ordered BaCu<sub>2</sub>Te<sub>0.75</sub>Se<sub>1.25</sub> [Pm, No. 6] | DFT (LDA) (remark: doubtful: it includes the strain energy of another functional's geometry) | ΔH<sub>mix</sub> relative to BaCu<sub>2</sub>Te<sub>2</sub> (Pnma) and BaCu<sub>2</sub>Se<sub>2</sub> (Pnma): 20.11 meV atom⁻¹
MnCo<sub>4</sub>Ga<sub>5</sub>(1 1 0) slab [P4/mmm, No. 123], t<sub>film</sub> = 4.0 Å | DFT (PBEsol) | density of states within about 0.2 eV of the Fermi energy: 1.414 states/eV per atom | spin polarization around the Fermi energy: -68.72 % | maximum atom-resolved spin moment: 3.545 μB
In<sub>4</sub>Ga<sub>3</sub>Sb<sub>7</sub> [I-4m2, No. 119], neutral point defect Va<sub>In</sub> (site 2 of 2), 28-site supercell | hybrid DFT (HSE06) | calculated occupied-unoccupied gap: 0.000 eV
In2Ga5Sb7 [I-4m2] | hybrid DFT (HSE06) | calculated width of the largest electronic gap close to E<sub>F</sub>: 0.485 eV | calculated occupied-unoccupied gap: 0.485 eV